Co4PtNi3 in R3m, (11-20) surface plane, 3.8 Å film by PBEsol (remark: doubtful) => density of states N(E) averaged over approximately EF ± 0.2 eV 1.490 states/eV per atom, spin polarisation near the Fermi level -66.71 %
CaAg4Zn2 in I4/mmm, (101) surface plane, 12.5 Å film by r²SCAN => density of states N(E) averaged over approximately EF ± 0.2 eV 0.298 states/eV per atom